Computed values

Crystal & Symmetry & System & Theory & Remark & Result \\
\hline
decomposition of surface-bound CH2C(O)CHC(CH2)O to surface-bound CH2C(O)CHC(CH)O and hydrogen adatom on Co(0001) & - & - & harmonic transition-state theory on r2SCAN+rVV10//rev-vdW-DF2 & the same calculation in rev-vdW-DF2 missed its lab check on barriers; its magnetic state may differ from rev-vdW-DF2's & log10 of the reverse rate constant in s⁻¹ at 300 °C, per site at unit coverages 6.1 \\
unsupported (011) nanosheet comprising 8 cationic layers of m-ZrO2 (P21/c) & - & with 3 × (O replaced by 2 F) on each face per 38 Å² cell & r2SCAN+rVV10 & not checked against measurements; the k-mesh can miss a band edge & χ (bulk CBM, two-surface average) 5.50 eV \\
Mn(NH3)(H2O)6²⁺ (aq) & - & pentagonal bipyramidal, sextet & B3LYP-D4/C-PCM with no outer waters & - & length of the Mn–ammine bond 2.205 Å; shortest Mn–OH2 bond length 2.208 Å; longest Mn–OH2 bond length 2.433 Å \\
metal–ferroelectric–metal stack (P4mm PbTiO3 (001) film, RuAl (001) electrodes with Ru termination, short-circuited) & - & 17 cation planes thick, ending in TiO2, CsCl-type RuAl strained to fit the film, abrupt single-domain model & PBEsol on r2SCAN+rVV10 geometries & not checked against measurements; the electrode is strained by up to 8.0%; carriers spilled into the film in r2SCAN+rVV10, so barriers and fields reflect a pinned band edge, not the interface & out-of-plane electric field in the film (negative when opposite to the polarization) -2.3 MV/cm \\
Ta3N5 & Cmcm & Ti on Ta's site, on the 4c site with 6 N neighbours at a mean 2.08 Å & DFT-HSE06 & - & nearest-neighbour Ti–N distance, charge state +3 2.01 Å; Ti displacement from the ideal lattice site, charge state +3 0.20 Å \\
bare Cu(111) & - & reaction [C8H17S]* + HfCl4 → Cl* + [C8H17S]HfCl3 at a full inhibitor layer of 1-octanethiol (bound by OctSH → C8H17S* + ½ H2; 6.1 per nm²), less one molecule per cell,, 1.48 nm² cell, gas at 10 Pa & transition-state theory on optB88-vdW//r2SCAN+rVV10 & not checked against measurements; from a constrained structure, not a true saddle; the products lie above the transition state; the separated products may be too high; the top may be a constrained point on the way into the layer; with estimated vibrations & base-10 logarithm of the per-site net rate in s⁻¹ at 150 °C, assuming no competing reactions -12.5; base-10 logarithm of the per-site net rate in s⁻¹ at 250 °C, assuming no competing reactions -9.2; base-10 logarithm of the per-site net rate in s⁻¹ at 350 °C, assuming no competing reactions -7.6 \\
K2Ni12As7 & P-6 & r2SCAN structure & PBEsol + Boltzmann transport with a constant mean free path & not checked against measurements & orbital contribution to the transverse MR ratio (3-axis avg., B·λ = 100 T·nm) 2.6 %; orbital contribution to the transverse MR ratio (3-axis avg., B·λ = 1000 T·nm) 77 %; longitudinal orbital MR (three-axis average, field × mean free path = 100 T nm) 1.3 %; longitudinal orbital MR (three-axis average, field × mean free path = 1000 T nm) 26 % \\
chlorine-covered Si(001) with a (2×1) reconstruction & - & reaction GeCl2(g) + Cl* → GeCl3* (insertion in a surface bond) at a surface Ge atom next to Si, 2.36 nm² cell & r2SCAN+rVV10 & not checked against measurements & E_act (adsorbed reactants → TS) 0.61 eV; TS energy relative to isolated reactants 0.22 eV; ΔE‡_rev 0.98 eV; effective activation barrier E_eff (maximum height of any state above any preceding state) 0.61 eV \\
Pca2_1 Hf0.5Zr0.5O2:Ca with 3.12% Ca on the cation sublattice and 1.56% compensating plus 3.12% uncompensated V_O on the O sublattice & - & stress-free, one quasi-random Zr16Hf15CaO61 cell, single domain, axis 1 the long one and 3 along the polarization as counted from fluorite & DFT-HSE06 & not checked against measurements & piezoelectric stress coefficient e33 -0.97 C m⁻²; piezoelectric stress coefficient e31 -1.35 C m⁻²; piezoelectric stress coefficient e32 -1.26 C m⁻²; piezoelectric stress coefficient e15 -0.09 C m⁻²; piezoelectric stress coefficient e24 0.64 C m⁻² \\
SiO2 on Si0.75Ge0.25(001) strained to the silicon lattice & - & Si dangling bond (backed by two Si and one Ge, a centre of the Pb family) near the interface, 0.9 Å into the Si0.75Ge0.25 from interface 1, total charge 0, reaction: Si-Cl + H2O → Si-OH + HCl & DFT-HSE06 & one path at one site in one model; not checked against measurements & activation energy of the forward reaction 0.66 eV; activation energy for the reverse reaction, Ea,r 0.19 eV; reaction energy 0.47 eV \\
alpha-gallium(III) nitride & - & Pd in an interstitial position (Pd_i), in the lowest form on its migration path & DFT-r2SCAN & not checked against measurements & lowest eigenvalue of the elastic dipole tensor in charge state 0 (positive for lattice expansion) 21.4 eV; middle principal value of the elastic dipole tensor Pij at q = 0 (positive = expands the crystal) 24.5 eV; largest principal value of the elastic dipole tensor in charge state 0 (positive for lattice expansion) 30.8 eV \\
reaction PH(SiH3)(g) + e⁻ → PH⁺(g) + SiH3(g) + 2e⁻ & - & - & CCSD(T)//ωB97X-D3(BJ) & not checked against measurements & Eth (thermochemical, 0 K) 12.90 eV \\
amorphous oxide with a metal composition of In:Ga:Zn = 1:2:1 & - & 18 In atoms, defect-free, quenched sample 1 & DFT-r2SCAN & not checked against measurements; a learned potential made the glass & site-averaged In 1s binding energy shift ΔEB neglecting final-state effects for the 10 atoms with a first coordination shell of 5 O, relative to the overall In average 0.16 eV; site-averaged In 1s binding energy shift ΔEB neglecting final-state effects for the 8 atoms with a first coordination shell of 6 O, relative to the overall In average -0.21 eV \\
amorphous oxide with a metal composition of In:Ga:Zn = 5:1:3 & - & O atom (bonded to 3 In and 1 Zn; 2.72 Å from the defect) at an O vacancy (charge 0; the missing O was bonded to 2 In, 1 Ga and 1 Zn; nearest metals In at 1.6 Å, In at 2.0 Å, Zn at 2.5 Å, Ga at 2.8 Å and Zn at 3.6 Å) & HSE06 on r2SCAN geometries & such values missed their lab check; a learned potential made the glass & ¹⁷O C_Q -2.36 MHz \\
GaAl7N8 & Cm & interstitial Ti, an ordered alloy & DD-RSH-CAM & a lower state may be missing; less sure for a partly filled d or f shell; this method missed its lab check & (4+/3+) charge transition level above the VBM 1.24 eV; (4+/3+) charge transition level below the CBM 4.75 eV; (3+/2+) charge transition level above the VBM 2.53 eV; (3+/2+) charge transition level below the CBM 3.45 eV; (2+/+) charge transition level above the VBM 4.55 eV; (2+/+) charge transition level below the CBM 1.44 eV \\
β-Si3N4(0001) with 6.0 NH2 and 6.0 NH per nm² & - & C atom (in C4H12NSi; bonded to N and 3 C) of the adsorbed product of the step N-H* + SiH2(NHtBu)2 → N-SiH2(NHtBu)* + tBuNH2, coverage 0.67 per nm² & PBEsol ΔSCF on r2SCAN+rVV10 geometries & not checked against measurements; the product may have lower forms & core-level C 1s binding-energy shift (relative to C bonded to N and 3 C in gaseous SiH2(NHtBu)2) -0.90 eV \\
gaseous SnH2F & - & name: fluorodihydridotin & ωB97M-V without VV10//ωB97X-D3(BJ) & not checked against measurements & average static electronic dipole polarizability 6.31 Å3 \\
amorphous SiN:H network in which H makes up 20% of the atoms (Si44N62H26 cell) & - & reaction Si-H + H2 → Si-H + H2 of one molecule with one Si-H bond, at the bond with the lowest transition state found & r2SCAN on r2SCAN+rVV10 geometries & barely checked against measurements; the glass is a bond-switching model; probably about 0.2 eV too low, to judge by coupled cluster on molecules & reaction barrier measured from the molecule's most stable state beside the bond 1.86 eV \\
amorphous SiO2 with 4.1 OH per nm² & - & MoO2Cl2 adsorbed on a full inhibitor layer of methanesulfonic acid (bound by MeSO3H + OH* → CH3SO3* + H2O; 3.4 per nm²), less one molecule per cell,, 1.45 nm² cell & rev-vdW-DF2//r2SCAN+rVV10 & not checked against measurements; one patch of a glass that a learned potential made; the slab has a lower form & molecular E_ads, negative for exothermic adsorption -0.59 eV \\
Ti5Si3 & P63/mcm & dissolved Al, rich limits set by the pure elements or spontaneous vacancies, ignoring other compounds & PBEsol on r2SCAN geometries & the same calculation in r2SCAN missed its lab check & equilibrium activation energy Q for diffusion via Ti vacancies in the Ti-rich limit, measured from its lowest-energy site 7.27 eV; equilibrium activation energy Q for diffusion via Ti vacancies in the Si-rich limit, measured from its lowest-energy site 4.06 eV \\
zinc-blende boron phosphide & - & B-site Si (Si_B), charge +1 & DFT-r2SCAN & - & isotropic on-site force constant of Si 23.6 eV/Å² \\
B1 magnesia & - & O-site S (S_O), net spin 1 μB at charge +1 and 0 μB at charge 0 & DFT-r2SCAN & from an extrapolated curve; such barriers missed their lab check, and real ones can be far lower & hole capture barrier Eb (classical, CCD, initial charge state q = 0) 0.12 eV; Marcus barrier for valence-band hole capture by the 0 charge state 0.13 eV \\
[Mn(NH3)4(H2O)2]²⁺(aq) + NH3(aq) ⇌ [Mn(NH3)5(H2O)]²⁺(aq) + H2O & - & - & PBE0-D3(BJ)/SMD//B3LYP-D4 with no outer waters & the same calculation in ωB97M-V/SMD missed its lab check; the method's mean absolute error on like measurements is 8.8 log units & lg K for complex formation at 25 °C 2.8 \\
clean Ru(0001) surface & - & reaction [C5H7O2]* + Ru(PhEt)(Et-chd) → [C5H7O2]Ru(PhEt)* + Et-chd (Ru(PhEt)(Et-chd) = (1-ethyl-1,4-cyclohexadiene)(ethylbenzene)ruthenium) at a full inhibitor layer of acetylacetone (enol) (bound by Hacac → C5H7O2* + ½ H2; 2.5 per nm²), less one molecule per cell,, 1.57 nm² cell, gas at 10 Pa & transition-state theory on r2SCAN+rVV10 & not checked against measurements; from a constrained structure, not a true saddle; other bonds change too; the constraint may raise the top; the true top may be higher; with estimated vibrations & base-10 logarithm of the per-site net rate in s⁻¹ at 150 °C, assuming no competing reactions -12.7; base-10 logarithm of the per-site net rate in s⁻¹ at 250 °C, assuming no competing reactions -10.3; base-10 logarithm of the per-site net rate in s⁻¹ at 350 °C, assuming no competing reactions -8.6 \\
La,Al-codoped polar orthorhombic (Pca2_1) HfO2 with La on 3.12% and Al on 3.12% of the cation sites and compensating vacancies on 1.56% of the O sites & - & stress-free, one quasi-random Hf30LaAlO63 cell, uniform polarization reversal through the tetragonal structure & DFT-PBEsol & the same calculation in r2SCAN+rVV10 missed its lab check; the tetragonal structure is distorted; real films switch at far lower fields & Ec (intrinsic, max. path slope, forward) 13.2 MV/cm; ideal coercive field from the steepest point of the switching energy profile, backward 10.1 MV/cm \\
diamond cubic silicon & - & B-Cr pair (B_Si–Cr_i), charge +1, spin 2, about Cs symmetry, nucleus: Cr with 1 B at 2.23 Å and 9 Si at 2.47 to 2.82 Å, part of the defect and with the most spin & DFT-HSE06 & not checked against measurements & CQ(⁵³Cr) -24.1 MHz; ηQ 0.20 \\
amorphous oxide with a metal composition of In:Ga:Zn = 1:4:1 & - & O atom (bonded to 2 Ga and 1 Zn; 3.47 Å from the defect) at an O vacancy holding one H (charge +1; as H on metal; the missing O was bonded to 3 Ga; nearest metals Ga at 1.8 Å, Ga at 2.0 Å, Ga at 2.2 Å, Ga at 3.1 Å and Zn at 3.1 Å) & DFT-r2SCAN & such values missed their lab check; a learned potential made the glass & ¹⁷O C_Q 5.34 MHz; asymmetry parameter η of the electric field gradient tensor 0.80 \\
amorphous In-Ga-O with In:Ga = 1:1 & - & In atom (neighbours O at 2.13, 2.22, 2.30, 2.36, 2.36 and 2.54 Å; H at 1.95 Å; nearest metal Ga at 3.19 Å; 1.95 Å from the defect) at an O vacancy holding two H (charge 0; as two H on metals; the missing O was bonded to 1 In and 2 Ga; nearest metals Ga at 1.9 Å, Ga at 2.0 Å, In at 2.2 Å, In at 3.2 Å and Ga at 3.2 Å) & DFT-r2SCAN & such values missed their lab check, which had only other elements; a learned potential made the glass & indium-115 quadrupolar coupling C_Q -193 MHz; asymmetry parameter η of the electric field gradient tensor 0.26 \\
single W atom on freestanding pristine monolayer 1T-HfS2 & - & - & HSE06+rVV10 on r2SCAN+rVV10 geometries & not checked against measurements & energy barrier for passing through the monolayer from the landing site 2.65 eV \\
Re (single atom) / free-standing pristine 1L 1H-MoS2 & - & - & r2SCAN+rVV10 & not checked against measurements; the top is a crossing of two electronic states; a trap on the path costs more to leave; assumes that the spin changes freely & energy barrier for passing through the monolayer from the landing site 1.50 eV \\
gaseous AlMe2(CH2Ph) & - & name: (benzyl)dimethylaluminium & ωB97M-V//ωB97X-D3(BJ) & - & weight of C-centered 2p orbitals in the vertical-ionization hole orbital 90 %; r.m.s. radius of the orbital that loses an electron on vertical ionisation 2.2 Å \\
the reaction Rh(CH2CHCH2)3(g) + AlI3(g) + 3/2 H2(g) → RhAl(s) + 3 CH3CHCH2(g) + 3/2 I2(g) & - & - & optB88-vdW//rev-vdW-DF2 & this method missed its lab check, putting depositions too far uphill & electronic energy change of the reaction, ΔE -1.22 eV; ΔrG at 200 °C, pi = 1 bar for every gas -2.05 eV; ΔrG at 300 °C, pi = 1 bar for every gas -2.27 eV; ΔrG at 400 °C, pi = 1 bar for every gas -2.47 eV \\